With transition-state theory on r2SCAN+rVV10, we obtain for the reaction [C7H5O2]* + HfCl4 → Cl* + [C7H5O2]HfCl3* at a full inhibitor layer of benzoic acid (bound by PhCOOH → C7H5O2* + ½ H2; 2.0 per nm²) on clean (110) facet of W (supercell area 1.48 nm², p_gas = 10 Pa) (remark: not checked against measurements; a higher saddle may lie on the way; from a constrained structure, not a true saddle; the constraint may raise the top; the product can fall back, so it assumes a further step that takes 1 s; with estimated vibrations) a log10(net TOF / s⁻¹) at 150 °C, without competing reactions of -6.7, a log10(net TOF / s⁻¹) at 250 °C, without competing reactions of -8.1 and a log10(net TOF / s⁻¹) at 350 °C, without competing reactions of -9.0.

With rev-vdW-DF2//r2SCAN+rVV10, we obtain for H2O adsorbed on a full inhibitor layer of trimethoxy(phenyl)silane (bound by SiPh(OMe)3 + H* → SiC8H11O2* + CH4O; 2.5 per nm²) on amorphous HfO₂ with 6.7×10¹⁴ OH/cm² (in-plane cell area 1.19 nm²) (remark: r2SCAN+rVV10 missed its lab check on layers' densities and losses; one patch of a glass that a learned potential made) a molecular E_ads, negative for exothermic adsorption of -0.59 eV.

Calculations on the reaction O-[C3H9Si]* + Hf(NMe2)4 → O-Hf(NMe2)3* + [C3H9Si]NMe2 (Hf(NMe2)4 = tetrakis(dimethylamido)hafnium) at a full inhibitor layer of (dimethylamino)trimethylsilane (bound by SiMe3(NMe2) → SiC3H9* + C2H6N*; 1.1 per nm²) on molybdenum (110) surface with an ordered (2×1) oxygen adlayer in three-fold hollows at half-monolayer coverage (supercell area 1.82 nm², p_gas = 10 Pa) with transition-state theory on optB88-vdW//r2SCAN+rVV10 (remark: not checked against measurements; from a constrained structure, not a true saddle; other bonds change too; the top is only an upper limit; the top may be a constrained point on the way into the layer; with estimated vibrations) yield a log10(net TOF / s⁻¹) at 150 °C, without competing reactions of -22.7, a log10(net TOF / s⁻¹) at 250 °C, without competing reactions of -19.8 and a log10(net TOF / s⁻¹) at 350 °C, without competing reactions of -17.8.

Calculations on the reaction O-H* + MoO2(acac)2 → O-MoO2(acac)* + Hacac (MoO2(acac)2 = bis(acetylacetonato)dioxomolybdenum) on TiN(111) with a full monolayer of O at the next-layer N lattice sites and 1/3 ML H bonded to O (in-plane cell area 1.62 nm²) with optB88-vdW//r2SCAN+rVV10 (remark: not checked against measurements; other bonds change too) yield a reaction energy including product desorption, relative to the separated reactants of -0.12 eV.

Calculations on the reaction N-H* + Mn(EtCp)2 → N-Mn(EtCp)* + EtCpH (Mn(EtCp)2 = bis(ethylcyclopentadienyl)manganese) on amorphous Si3N4 with 4.3 NH2 and 4.3 NH per nm² (1.16 nm² cell, gas at 10 Pa) with transition-state theory on r2SCAN+rVV10 (remark: not checked against measurements; includes a change of spin, on which the methods differ by about 1 eV; its edge-sharing tetrahedra may be unusually reactive; one patch of a glass that a learned potential made; the slab has a lower form) yield a kB T² d ln k_des/dT for the gaseous product at 250 °C of 0.69 eV.

Calculations on the reaction Ru(acac)3 → C15H20O6Ru* + H* (by C-H scission; Ru(acac)3 = tris(acetylacetonato)ruthenium) at a full inhibitor layer of acetic acid (bound by AcOH → C2H3O2* + ½ H2; 7.6 per nm²) on clean (0001) facet of Ru (in-plane cell area 1.57 nm²) with rev-vdW-DF2//r2SCAN+rVV10 (remark: not checked against measurements; a product has no bond to the surface, and might desorb; the inhibitors move aside, over an unknown barrier) yield a ΔE_rxn (separated reactants → adsorbed products) of 0.90 eV.

With transition-state theory on HSE06-D3(BJ)//r2SCAN+rVV10, we obtain for the reaction RuCp2 → Ru(C5H5)* + C5H5* (RuCp2 = bis(cyclopentadienyl)ruthenium) on bare amorphous Al2O3 (1.11 nm² cell, gas at 10 Pa) (remark: r2SCAN+rVV10 missed its lab check on sticking probabilities; a lower path may exist; one patch of a glass that a learned potential made) a base-10 logarithm of the reverse rate coefficient in s⁻¹ at 250 °C of 2.2.

With transition-state theory on r2SCAN+rVV10, we obtain for the reaction C6H13S* → C6H13* + S* at a full inhibitor layer of hexanethiol (bound by HexSH → C6H13S* + ½ H2; 6.1 per nm²) on clean (111) facet of Cu (in-plane cell area 1.48 nm²) (remark: this method missed its lab check on layers' densities and losses; the product can fall back, so it assumes a further step that takes 1 s; the products may lie far above their lowest places; with estimated vibrations) a log10(net TOF / s⁻¹) at 150 °C, without competing reactions of -16.5.

Calculations on tris(acetylacetonato)ruthenium adsorbed on clean (111) facet of Pt (in-plane cell area 1.67 nm²) with r2SCAN+rVV10 (remark: its electronic state is in doubt; the adsorbed molecule has a nearly broken bond) yield an adsorption-induced dipole moment per cell, positive if its positive end points away from the surface of 1.85 e Å, a work function change ΔΦ on adsorption of -2.00 eV, a shift in the adsorption energy due to zero-point vibrations of -0.05 eV and an entropy change upon adsorption within the harmonic approximation, T = 250 °C, p = 1 bar of -265 J/(mol K).

With HSE06-D3(BJ)//r2SCAN+rVV10, we obtain for the reaction [C6H6O3P]* + Ru(tmm)(CO)3 → [C6H6O3P]Ru(tmm)(CO)2* + CO (Ru(tmm)(CO)3 = tricarbonyl(trimethylenemethane)ruthenium) at a full inhibitor layer of phenylphosphonic acid (bound by PhPO3H2 + OH* → PC6H6O3* + H2O; 3.4 per nm²), less one molecule per cell, on amorphous SiO₂ with 4.1×10¹⁴ OH/cm² (in-plane cell area 1.45 nm²) (remark: not checked against measurements; one patch of a glass that a learned potential made; the slab has a lower form) a ΔE_rxn (separated reactants → adsorbed products) of 0.34 eV and a reaction energy including product desorption, relative to the separated reactants of 0.50 eV.

Calculations on the reaction O-H* + MoO2Cl2 → O-MoO2Cl* + HCl at a full inhibitor layer of trimethoxy(propyl)silane (bound by Si(nPr)(OMe)3 + H* → SiC5H13O2* + CH4O; 2.0 per nm²), less one molecule per cell, on a-WO₃ surface (4.1 OH nm⁻²) representing the native oxide of tungsten (supercell area 1.46 nm², p_gas = 10 Pa) with transition-state theory on HSE06-D3(BJ)//r2SCAN+rVV10 (remark: not checked against measurements; from a constrained structure, not a true saddle; one patch of a glass that a learned potential made; with estimated vibrations) yield an Arrhenius activation energy of the surface reaction starting from the adsorbed state at 400 °C of 0.38 eV, a decadic logarithm of the rate coefficient in s⁻¹ for reaction out of the adsorbed state at 400 °C of 10.4, a base-10 logarithm of the reverse rate coefficient in s⁻¹ at 400 °C of 11.9 and a log10 of the reaction probability per impingement at T = 400 °C of -1.2.

With transition-state theory on HSE06-D3(BJ)//r2SCAN+rVV10, we obtain for the reaction Hf(OtBu)4 → Hf(OtBu)3* + OtBu* (with one of the surface's OH pulled off it and onto the Hf in the product's settled form; Hf(OtBu)4 = tetrakis(tert-butoxo)hafnium) on amorphous InGaZnO₄ with 6.9×10¹⁴ OH/cm² (supercell area 2.33 nm², p_gas = 10 Pa) (remark: r2SCAN+rVV10 missed its lab check on sticking probabilities; a lower path may exist; includes a rearrangement of the surface; one patch of a glass that a learned potential made; the adsorbed molecule has a nearly broken bond; the product can fall back, so it assumes a further step that takes 1 s; the slab has a lower form; with estimated vibrations) a log10(net TOF / s⁻¹) at 150 °C, without competing reactions of -10.5, a log10(net TOF / s⁻¹) at 250 °C, without competing reactions of -8.7, a log10(net TOF / s⁻¹) at 350 °C, without competing reactions of -7.6 and a log10(net TOF / s⁻¹) at 450 °C, without competing reactions of -7.6.

Calculations on the reaction O-H* + HfCp(NMe2)3 → O-Hf(NMe2)3* + CpH (HfCp(NMe2)3 = (cyclopentadienyl)tris(dimethylamido)hafnium) on wurtzite CoO(0001) with 5.7 bridging OH per nm² (a model of cobalt's native oxide) (1.40 nm² cell) with rev-vdW-DF2//r2SCAN+rVV10 (remark: r2SCAN+rVV10 missed its lab check on barriers; a higher saddle may lie on the way; a lower path may exist; includes a rearrangement of the surface; this method nearly closes the oxide's gap) yield a barrier height measured from the adsorbed state of 0.84 eV.

Calculations on the reaction Ge-H* + Ru(EtCp)2 → Ge-Ru(EtCp)* + EtCpH (Ru(EtCp)2 = bis(ethylcyclopentadienyl)ruthenium) at a full inhibitor layer of (dimethylamino)trimethylsilane (bound by SiMe3(NMe2) + H* → SiC3H9* + C2H7N; 3.3 per nm²), less one molecule per cell, on Si0.5Ge0.5(100), with OH on each dimer's Si and H on its Ge, on alternate sides of the row (1.22 nm² cell, gas at 10 Pa) with transition-state theory on optB88-vdW//r2SCAN+rVV10 (remark: not checked against measurements; a higher saddle may lie on the way; from a constrained structure, not a true saddle; one random arrangement of the alloy; with estimated vibrations) yield a decadic logarithm of the rate coefficient in s⁻¹ for reaction out of the adsorbed state at 250 °C of -21.7.

Calculations on tricarbonyl(trimethylenemethane)ruthenium adsorbed on a full inhibitor layer of butylphosphonic acid (bound by BuPO3H2 → PC4H10O3* + ½ H2; 5.4 per nm²), less one molecule per cell, on bare Co(0001) (1.47 nm² cell) with r2SCAN+rVV10 (remark: not checked against measurements) yield a molecular E_ads, negative for exothermic adsorption of -0.55 eV.